Task: estimate the r²SCAN+rVV10 result for initially bare Pd(100), after adsorbing 3.3 Cl per nm² (1.21 nm² cell) (remark: its electronic state is in doubt; r2SCAN+rVV10's magnetism here may be an artefact; this method missed its lab check on level shifts).
Answer: electron work function 5.33 eV and shift in work function (ΔΦ) caused by the surface modification 0.19 eV

Q: What does HSE06 ΔSCF on r²SCAN+rVV10 geometries give for a surface O atom (bonded to H and In, and to Ga of the adsorbate; donating an H bond to O; 2.0 Å below the adsorbate-free surface's top heavy atom) beside the adsorbed product of the step O-H* + O-GaEt2* → (O)2GaEt* + C2H6 (earlier: GaEt3 binds at O-H and loses Et as C2H6) on amorphous InGaZnO4 surface with OH at an areal density of 6.9 nm⁻² (0.86 nm⁻² coverage) (remark: its lab check passed, but had no case like this; one small patch, and a learned potential made the glass; the surface is metastable, as it has a lower form; the product may have lower forms)?
A: The O 1s binding energy (referenced to the vacuum level of the adsorbate-free surface, calibrated to one measured line) is 536.09 eV and the XPS chemical shift of O 1s from the substrate component is 1.56 eV.

Q: What does r²SCAN molecular dynamics give for the Te recoil in Sb2Te3 (tetradymite-type (R-3m), 3-fold Sb coordination of the PKA, 140 atoms, 0 K, r2SCAN+rVV10 lattice constants, PKA launched ~3° from the bond vector to one neighbour, 3° from the nearest PKA→neighbour bond vector, polar angle 53° from c, passing 0.2 Å from the Sb atom 3.0 Å along its path, one run with E_PKA = 35.7 eV)?
A: The recoil atom kinetic energy after 882.19 fs is 0.48 eV and the recoil atom kinetic energy after 1324.69 fs is 0.13 eV.

Q: What does DFT (r2SCAN) give for an O atom (bonded to 4 Ga; 2.79 Å from the defect) at an O vacancy (charge 0; the missing O was bonded to 3 Ga; nearest metals Ga at 1.5 Å, Ga at 1.5 Å, Ga at 2.4 Å, Ga at 2.9 Å and Ga at 3.3 Å) in amorphous ternary oxide containing gallium and zinc in a mole ratio of 5 to 1 (remark: not checked against measurements; a learned potential made the glass; with the core hole its sign may differ)?
A: The initial-state oxygen 1s core-electron binding energy minus its mean value in the film without defects is 0.28 eV and the O 1s binding energy shift in the initial-state approximation, relative to the same atom without the defect is 0.33 eV.

Task: estimate the RPBE on rescaled r²SCAN geometries result for a freestanding (111) thin film (t = 3.07 nm) of ScAl3 (Pm-3m) (slab of 13 atomic layers, ordered F adlayer (3.5 atoms/nm²) on the top surface, 300 K, transport along [10-1]) (remark: not checked against measurements).
Answer: ballistic Landauer conductance per unit width at μ − EF = -0.2 eV 15.0 G₀/nm, ballistic Landauer conductance per unit width at μ − EF = -0.1 eV 14.1 G₀/nm, ballistic Landauer conductance per unit width at μ − EF = +0.1 eV 14.5 G₀/nm and ballistic Landauer conductance per unit width at μ − EF = +0.2 eV 14.1 G₀/nm

Task: estimate the r²SCAN+rVV10 result for the reaction In-O + NH3 → In-NH2 + H-O of one molecule with one In-O bond in amorphous-phase In2O3 (attack at the In of one InO6 unit, on a typical 2.24 Å bond whose leaving O is shared by 4 In at 99°, 100° and 103° to it) (remark: a learned potential made the glass; the attacked bond doesn't fully break).
Answer: computed gamma-point energy gap of the simulation cell at the TS geometry 0.70 eV and computed supercell band gap at Γ in the product state 0.95 eV

Task: estimate the DFT-PBEsol result for In at the Ru(0001)/TiN(111) coincidence interface with Ti-terminated TiN (one solute atom per 1.01 nm², with TiN strained 0.3% and 0.3% to fit a 16:13 surface-cell match at 13.9° rotation) (remark: the same calculation in r2SCAN missed its lab check; an idealized interface, with no sites tried inside the TiN; the conductor would break within itself first).
Answer: change in Griffith work of interfacial separation per solute atom (Rice-Wang, negative if embrittling), solute on the ruthenium fracture surface -1.67 eV

Q: What does hybrid DFT (HSE06) give for the Ca-S pair (Ca_Al–S_N) in wurtzite AlN (P6_3mc) (charge +1, spin 1/2, about Cs symmetry, nucleus: Al with 4 N at 1.86 to 1.90 Å, 1.9 Å from the atom with the most spin, mean of 2 alike) (remark: the isotropic part lacks core polarization)?
A: The principal ²⁷Al hyperfine coupling of smallest magnitude is -26.4 MHz, the intermediate-magnitude principal value of the ²⁷Al hyperfine tensor is -28.4 MHz and the ²⁷Al principal hyperfine constant Aii (largest in magnitude) is -29.2 MHz.

Task: estimate the r²SCAN molecular dynamics result for one impact of a neutral 50 eV Ar atom on surface-fluorinated monoclinic HfO2(-111) (F areal density 18.3 nm⁻²) (normal incidence, aimed 0.1 Å from the highest atom (F), path passing 0.08 Å from F 1.8 Å above the top and 0.69 Å from Hf at the top, slab at 0 K, depth below the host's highest atom (negative above)) (remark: one trajectory, not a mean).
Answer: projectile dNN (t = 63.2 fs) 2.72 Å, projectile dNN (t = 104.9 fs) 2.93 Å, projectile dNN (t = 145.1 fs) 3.23 Å and projectile dNN (t = 187.1 fs) 3.54 Å

Task: estimate the DFT (r2SCAN) result for one impact of a neutral 25 eV Ne atom on NH2- and NH-terminated a-Si3N4 (rearranged structure) (incident along the normal, aimed at a point 0.1 Å from the highest Si atom, on a line that passes 0.60 Å from H 0.7 Å above the top and 0.66 Å from N at the top, slab at 0 K, at the moment of the greatest force on the projectile) (remark: not checked against measurements; one trajectory, not a mean; a learned potential made the glass).
Answer: PE vs. resting slab + distant projectile 8.71 eV

Q: What does rev-vdW-DF2 give for an ordered monolayer of the alcohol C18H38O (R-OH → RO* + H*, R = octadecyl, H* on a surface anion) on unmodified GaN (10-10) surface (remark: not checked against measurements; a small difference, which magnifies errors)?
A: The incremental reaction energy per added molecule (2.43 → 3.04 nm⁻², negative if exothermic) is -4.2 eV and the incremental reaction energy per added molecule (3.04 → 4.06 nm⁻², negative if exothermic) is -4.1 eV.

Task: estimate the hybrid DFT (HSE06) result for the Si-Si pair (Si_Ge–Si_Ge) in alpha-Ge (at the measured lattice, charge 0, D3d symmetry, local vibrational mode: the highest of 3, shared by the defect's Si and Si).
Answer: vibrational wavenumber in the harmonic approximation using a cell with 64 sites and a single k point 461 cm^-1

Q: What does optB88-vdW//rev-vdW-DF2 give for *NH3 + *I → *NH2 + *HI on the mixed Si/Ti-terminated Ti5Si3(0001) surface (remark: the same calculation in rev-vdW-DF2 missed its lab check; the program warned about an electronic state; the saddle has no imaginary mode on a rigid slab; the barrier may be too low, as DFT didn't follow the whole path; a much lower path may exist)?
A: The ΔE‡ from the separately adsorbed reactants is 2.42 eV.

Q: What does r²SCAN+rVV10 give for a single Zn adatom at a close-packed step of V(110) (remark: this method missed its lab check on barriers; the program warned about an electronic state)?
A: The hop barrier on the terrace at the top of the step is 0.180 eV, the step-down diffusion barrier via the hopping mechanism, relative to the upper-edge site is 0.740 eV, the ESB for a descending hop (descent transition state relative to terrace transition state) is 0.706 eV, the step-edge exchange barrier for downward transport, referenced to the adatom at the upper edge is 0.452 eV and the Ehrlich-Schwoebel (ES) barrier, exchange mechanism, as descent saddle minus terrace saddle is 0.418 eV.

Q: What does transition-state theory on HSE06-D3(BJ)//r²SCAN+rVV10 with a CCSD(T) cluster correction give for the reaction Si-H* + PCl3 → Si-PCl2* + HCl (ligand exchange on a hydrogen-ended surface) on H-saturated Si(100)-2×1 (two H per dimer, one on each Si) (1.18 nm² surface cell) (remark: not checked against measurements; a lower path may exist)?
A: The base-10 logarithm of the forward reaction rate (s⁻¹ per vacant site) for the gaseous reactant at 1 Torr and 100 °C is -24.3, the base-10 logarithm of the forward reaction rate (s⁻¹ per vacant site) for the gaseous reactant at 1 Torr and 200 °C is -18.7, the base-10 logarithm of the forward reaction rate (s⁻¹ per vacant site) for the gaseous reactant at 1 Torr and 300 °C is -15.1, the base-10 logarithm of the forward reaction rate (s⁻¹ per vacant site) for the gaseous reactant at 1 Torr and 400 °C is -12.5, the lg(k/s⁻¹) for passage over the barrier from the adsorbed state at 100 °C is -17.6 and the lg(k/s⁻¹) for passage over the barrier from the adsorbed state at 200 °C is -11.2.

Q: What does PBEsol on HSE06 geometries give for an O vacancy with added H (charge -1; 1.6 Å into the amorphous SiO2 from the interface at the Si face (0001) of 4H-SiC; nearest its centre are Si at 0.6 Å, O at 1.5 Å and O at 1.5 Å) in a stack of nitrided SiO2/4H-SiC (polar faces) (remark: atoms' shifts narrowly missed their lab check; one small model of the interface; a lower structure may be missing)?
A: The initial-state ΔBE(Si 2p) due to the defect (single atom, higher ΔBE of 2 site types 3.0 Å from defect center) is -0.38 eV, the change in initial-state O 1s binding energy caused by the defect at one atom 3.2 Å from its centre is -0.20 eV, the initial-state C 1s core-level shift (CLS) in binding energy due to the defect for a single atom at 3.6 Å from its centre (lower in value of 2 inequivalent sites there) is -0.69 eV, the initial-state ΔBE(C 1s) due to the defect (single atom, higher ΔBE of 2 site types 3.6 Å from defect center) is -0.59 eV, the change in initial-state O 1s binding energy caused by the defect at one atom 3.6 Å from its centre is -0.29 eV and the change in initial-state N 1s binding energy caused by the defect at one atom 3.8 Å from its centre is -0.33 eV.

Task: estimate the optB88-vdW//rev-vdW-DF2 result for Ru(dmpd)2 adsorbed on Ru(0001) precovered with 1.3 dmpd per nm² (1.59 nm² cell, dmpd: 2,4-dimethylpentadienyl) (remark: the same calculation in rev-vdW-DF2 missed its lab check on clean surfaces).
Answer: adsorption energy, with more negative values meaning stronger binding -1.18 eV and coverage-induced change in adsorption energy from the clean surface (positive if weaker) 0.23 eV

Q: What does ωB97M-V//r²SCAN+rVV10 give for the etch reaction 1/2 Al2O3(s) + 3 HCl(g) + en(g) → AlCl3(en)(g) + 1.5 H2O(g) (en = ethylenediamine) of bulk Al2O3 (R-3c) (remark: only r2SCAN+rVV10 has a lab check's verdict)?
A: The overall reaction energy per removed atom is -0.45 eV.

Q: What does G0W0@ωB97X-D3(BJ)//ωB97X-D3(BJ) give for gaseous RuMeF3 (name: trifluoro(methyl)ruthenium) (remark: not checked against measurements; a ground state's spin is unsure)?
A: The negative of the energy of occupied level 1 relative to vacuum, counted from the highest, degenerate levels grouped is 10.3 eV, the negative of the energy of occupied level 2 relative to vacuum, counted from the highest, degenerate levels grouped is 10.9 eV, the negative of the energy of occupied level 3 relative to vacuum, counted from the highest, degenerate levels grouped is 11.2 eV, the negative of the energy of occupied level 4 relative to vacuum, counted from the highest, degenerate levels grouped is 11.4 eV, the negative of the energy of occupied level 5 relative to vacuum, counted from the highest, degenerate levels grouped is 12.6 eV and the negative of the energy of occupied level 6 relative to vacuum, counted from the highest, degenerate levels grouped is 12.8 eV.

Task: estimate the r²SCAN-D4//ωB97X-D3(BJ) result for the gas-phase electron-impact dissociative ionization LaCl2(NiPr2) + e⁻ → Cl⁺ + LaCl(NiPr2) + 2e⁻ (remark: not checked against measurements).
Answer: thermochemical threshold at 0 K 18.31 eV

Q: What does hybrid DFT (HSE06) give for the Hf-Hf pair (Hf_Y–Hf_Y) in C-type Y2O3 (charge -1, spin 1/2, on the Y site with 6 O at a mean 2.28 Å and the Y site with 6 O at a mean 2.28 Å, about C1 symmetry, nucleus: O with 4 Y at 2.23 to 2.27 Å, 4.42 Å from the atom with the most spin)?
A: The a_iso(¹⁷O) is -13.6 MHz, the anisotropic ¹⁷O hyperfine coupling constant b (A∥ = a + 2b) is -3.23 MHz, the nuclear quadrupole coupling constant of ¹⁷O is -0.91 MHz, the nuclear quadrupole coupling asymmetry η is 0.70, the local spin population from Voronoi analysis is 0.062 electrons and the Ns↑ − Ns↓ in the atom's PAW sphere is 0.002 electrons.

Q: What does RPBE//rev-vdW-DF2 give for fluorine loss from adsorbed SiFI3 (SiFI3* → SiI3* + F*) on the Si/Ti-terminated C54-TiSi2(131) slab with bulk axes a < b < c (remark: not checked against measurements; an adsorbate has partly split; close to its periodic image, so may depend on the cell's size)?
A: The reaction energy with each species adsorbed separately is -1.16 eV.

Q: What does DFT (r2SCAN) give for an H atom (of a hydroxyl; nearest O at 1.005 and 1.72 Å; its O has Ga at 1.94 Å (which has 4 O), Zn at 2.04 Å (4 O), Zn at 2.18 Å (2 O)) at interstitial H (charge -1; as a hydroxyl; nearest metals Ga at 2.5 Å, Zn at 2.6 Å, Zn at 2.7 Å, Zn at 2.8 Å and Ga at 2.8 Å) in amorphous Ga-Zn oxide (Ga:Zn = 1:2) (remark: such values missed their lab check, which had only other elements; a learned potential made the glass; metals trap two of the electrons, and in HSE06 such forms are almost never as stable as charge +1)?
A: The nuclear quadrupole coupling constant C_Q of ²H is 0.185 MHz and the asymmetry parameter of the nuclear quadrupole interaction is 0.04.

Task: estimate the HISS + transition-state theory with a kT/h prefactor result for a regular Si-O bond near the Hf0.5Zr0.5O2(100) (orthorhombic)/SiO2 (amorphous) interface (0.6 Å into the amorphous SiO2 from interface 1, total charge 0, reaction: Si-O + HCl → Si-Cl + H-O) (remark: one path at one site in one model; not checked against measurements).
Answer: log10 of the zero-point-energy-corrected forward reaction frequency in Hz (s⁻¹) at 125 °C -27.7, log10 of the zero-point-energy-corrected forward reaction frequency in Hz (s⁻¹) at 400 °C -10.9, log10(k_rev/s⁻¹) with zero-point energy correction at 125 °C -14.5 and log10(k_rev/s⁻¹) with zero-point energy correction at 400 °C -3.1